DFT results

GGA-PBEsol run on MgZn4Se2Te3 (space group R3m), +2% uniaxial strain along [1-100] finished: average volume per atom = 26.8 Å³/atom